Simulation summary

| Compound | Theory | Result |
|---|---|---|
| Pt2Si(100) [I4/mmm] on a ZnSiN2(100) [Pna2_1] substrate | r²SCAN+rVV10 | shortest distance across 1.77 Å; interface dipole 0.212 eV |
| Pb(110) [Fm-3m] on a Sb2Se3(100) [Pnma] substrate | r²SCAN+rVV10 | shortest distance across 3.05 Å; interface dipole -0.451 eV |
| Bi2TeO5(100) [Aem2] on a Si(100) [Fd-3m] substrate | r²SCAN+rVV10 | shortest distance across 1.56 Å; interface dipole -0.231 eV |
| Nb3Si2(100) [P4/mbm] on a MgWO4(010) [P2/c] substrate | r²SCAN+rVV10 | shortest distance across 2.08 Å; interface dipole -0.210 eV |
| Ni3Si(100) [Pm-3m] on a Ca3Ti2O7(100) [Cmc2_1] substrate | r²SCAN+rVV10 | shortest distance across 1.93 Å; interface dipole 2.87 eV |
| Nb2B3(010) [Cmcm] on a Bi2Te3(0001) [R-3m] substrate | r²SCAN+rVV10 | shortest distance across 2.78 Å; interface dipole -0.230 eV |
| YB2(11-20) [P6/mmm] on a MgAl2O4(110) [Fd-3m] substrate | r²SCAN+rVV10 | shortest distance across 1.49 Å; interface dipole -0.275 eV |
| Pd7Se4(100) [P2_12_12] on a Cu2WS4(001) [I-42m] substrate | r²SCAN+rVV10 | shortest distance across 2.32 Å; interface dipole 0.370 eV |
| TiC(100) [Fm-3m] on an InGaSb2(112) [P-4m2] [zincblende (110)] substrate | r²SCAN+rVV10 | shortest distance across 2.12 Å; interface dipole 0.386 eV |
| Fm-3m NdS(100) on Cmce BaB2Se6(001) | r²SCAN+rVV10 | shortest distance across 2.86 Å; interface dipole -1.92 eV |
| P-62m TaN(10-10) on R-3m Ba3P2O8(01-15) | r²SCAN+rVV10 | shortest distance across 2.10 Å; interface dipole 1.02 eV |
| Cd(0001) [P6_3/mmc] on a GeTe(11-20) [R3m] substrate | r²SCAN+rVV10 | shortest distance across 2.94 Å; interface dipole -0.429 eV |
| TiGa3(101) [I4/mmm] on a ZnAl2S4(111) [Fd-3m] substrate | r²SCAN+rVV10 | shortest distance across 2.36 Å; interface dipole 0.698 eV |
| YPt2(100) [Fd-3m] on a BaO(100) [Fm-3m] substrate | r²SCAN+rVV10 | shortest distance across 2.19 Å; interface dipole 2.88 eV |
| Pt(100) [Fm-3m] on a Ba3P4(110) [Fdd2] substrate, lattice match 3 | r²SCAN+rVV10 | shortest distance across 2.23 Å; interface dipole 2.73 eV |
| PbTiO3(100) [P4mm] on an AgCuS(110) [Cmcm] substrate, lattice match 2 | r²SCAN+rVV10 | shortest distance across 1.93 Å; interface dipole 0.0656 eV |
| Ru(10-11) [P6_3/mmc] on a HfSiO4(110) [I4_1/amd] substrate | r²SCAN+rVV10 | shortest distance across 2.05 Å; interface dipole 0.0748 eV |
| TiW(110) [Fd-3m] [bcc (110)] on a CdZnTe2(100) [P-4m2] [zincblende (110)] substrate, lattice match 4 | r²SCAN+rVV10 | shortest distance across 2.61 Å; interface dipole 0.574 eV |
| HfSi2(010) [Cmcm] on a HfO2(101) [P4_2/nmc] substrate, lattice match 4 | r²SCAN+rVV10 | shortest distance across 1.98 Å; interface dipole 0.127 eV |
| Fm-3m TiN(100) on R-3m SrCN2(01-12) | r²SCAN+rVV10 | shortest distance across 2.22 Å; interface dipole 0.952 eV |
| Ni3B(001) [Pnma] on a MgCN2(01-12) [R-3m] substrate | r²SCAN+rVV10 | shortest distance across 2.00 Å; interface dipole 1.62 eV |
| CaAg(001) [Cmcm] on a LaTaO4(100) [P2_1/c] substrate | r²SCAN+rVV10 | shortest distance across 2.29 Å; interface dipole 0.858 eV |
| Mo5Si3(110) [I4/mcm] on a GaAsO4(01-12) [P3_121] substrate | r²SCAN+rVV10 | shortest distance across 1.87 Å |
| NiS(10-11) [R3m] on a BP(100) [F-43m] substrate | r²SCAN+rVV10 | shortest distance across 1.91 Å; interface dipole 0.192 eV |
| Ta2N(10-10) [P-31m] on a LiB3O5(100) [Pna2_1] substrate | r²SCAN+rVV10 | shortest distance across 1.54 Å; interface dipole 0.919 eV |
| C(0001) [P6_3/mmc] on a Ba4Sb2O(001) [I4/mmm] substrate | r²SCAN+rVV10 | shortest distance across 3.12 Å; interface dipole 0.858 eV |
| Hf5Te4(100) [I4/m] on a MgGeP2(100) [I-42d] substrate | r²SCAN+rVV10 | shortest distance across 2.50 Å; interface dipole -1.18 eV |
| WC(10-10) [P-6m2] on a Ge2Sb2Te5(0001) [P-3m1] substrate, lattice match 2 | r²SCAN+rVV10 | shortest distance across 2.20 Å; interface dipole 0.903 eV |
| ThTe(100) [Pm-3m] on a CsPbF3(100) [Pm-3m] substrate, lattice match 2 | r²SCAN+rVV10 | shortest distance across 2.23 Å; interface dipole -0.0636 eV |
| PtGe2(010) [Pnnm] on a CoGe2(110) [Cmce] substrate | r²SCAN+rVV10 | shortest distance across 2.32 Å; contact potential 0.119 eV |
| Au(111) [Fm-3m] on a GeTe(11-20) [R3m] substrate | r²SCAN+rVV10 | shortest distance across 2.54 Å; interface dipole 0.641 eV |
| Cu(110) [Fm-3m] on a ZnPtF6(01-12) [R-3] substrate | r²SCAN+rVV10 | shortest distance across 1.91 Å; interface dipole -2.17 eV |